Calculated properties

Within r²SCAN+U+rVV10, Ge2WF8 (P-1) is found to have a CBM effective mass of 14.00 m0.
Within r2SCAN, Na4Ga3Si3O12Cl (P-43n) is found to have a CBM effective mass of 0.49 m0.
Within r²SCAN+U, BiNiSc2O6 (R3) is found to have a CBM effective mass of 2.50 m0.
Within r²SCAN+U, manganese(II) fluoride (MnF<sub>2</sub>) (Pa-3, #205) is found to have a CBM effective mass of 0.51 m0.
Within r²SCAN+rVV10, KCdScCl6 (P-31c) is found to have a CBM effective mass of 4.20 m0.
Within r²SCAN+U, ZrVF6 (Fm-3m) is found to have a CBM effective mass of 3.40 m0.
Within r2SCAN, monoclinic potassium gadolinium tungstate is found to have a CBM effective mass of 4.20 m0.
perovskite TlCoF<sub>3</sub> was studied in r²SCAN+U, where its CBM effective mass equals 44.00 m0.
FeCr<sub>2</sub>SeS<sub>3</sub> (Imm2, #44) was studied in r2SCAN, where its CBM effective mass equals 3.60 m0.
Within r2SCAN, the rubidium zinc phosphide RbZn<sub>4</sub>P<sub>3</sub> (P4/mmm, #123) is found to have a CBM effective mass of 0.25 m0.
Within r²SCAN+rVV10, C<sub>13</sub>H<sub>12</sub>ClN<sub>3</sub>O<sub>3</sub>S (P-1, #2) is found to have a CBM effective mass of 6.30 m0.
Within r2SCAN, ordered Ba<sub>1.5</sub>Sr<sub>0.5</sub>Si (Pmc2<sub>1</sub>, #26) is found to have a CBM effective mass of 0.61 m0.
the silver cobalt fluoride Ag<sub>2</sub>CoF<sub>4</sub> (Pbca, #61) was studied in r²SCAN+U, where its CBM effective mass equals 0.53 m0.
Within r²SCAN+rVV10, Rb<sub>6</sub>HCl<sub>5</sub> (C2/m, #12) is found to have a CBM effective mass of 1.00 m0.
CaAg<sub>2</sub>GeS<sub>4</sub> (I222, #23) was studied in r2SCAN, where its CBM effective mass equals 0.28 m0.
Within r2SCAN, the potassium zirconium oxide K<sub>4</sub>Zr<sub>5</sub>O<sub>12</sub> (P-3m1, #164) is found to have a CBM effective mass of 1.90 m0.